Computed values

| compound | system | theory | remark | Zn 1s binding energy shift in the initial-state approximation, relative to the Zn mean in the pristine film [eV] | defect-induced initial-state shift in the Zn 1s binding energy of the same atom [eV] |
|---|---|---|---|---|---|
| glassy InGaZnO₄ | Zn atom (bonded to 4 O; 3.80 Å from the defect) at an O vacancy (charge 0; the missing O was bonded to 2 Ga and 1 Zn; nearest metals Ga at 1.6 Å, Ga at 1.6 Å, Zn at 2.0 Å, Zn at 3.8 Å and In at 3.8 Å) | DFT-r2SCAN | not checked against measurements; a learned potential made the glass; with the core hole its sign may differ | 0.08 | -0.07 |